First-principles data

TlTaSe2 (space group P-6m2) was studied in r2SCAN+rVV10, where its least plasma energy over polarisations equals 2.99 eV, its share of sunlight that a flat surface absorbs equals 58 %, its plasmonic quality −ε1/ε2 at 633 nm equals 0.00 and its reflectance at 633 nm equals 33 %.

Within r2SCAN, BaSrSi4 (barium strontium silicide) (space group P6/mmm) is found to have a least plasma energy over polarisations of 2.88 eV, a share of sunlight that a flat surface absorbs of 40 %, a plasmonic quality −ε1/ε2 at 555 nm of 0.22, a reflectance at 555 nm of 49 %, a transmittance of daylight through a film 10 nm thick of 66 % and a contrast of the reflectance between polarisations at 555 nm of 39 points.